| compound | symmetry | case | theory | result |
|---|---|---|---|---|
| InLiO | C2/m, #12 | - | PBE | average DOS within approximately ±0.4 eV of the Fermi level 0.137 states/eV per atom |
| GeSi2O6 | C222, #21 | pressurized to 4 GPa | rigid-ion Morse (force field) | V/N 14 Å3/atom |
| MgCr2Te4 | Fd-3m, #227 | pressurized to 5 GPa | AM05 | net spin moment 0.9 μ_B/atom |
| BeCd2HgSe4 | Pm | - | HSE06@PBE | theoretical E_gap 1.3 eV |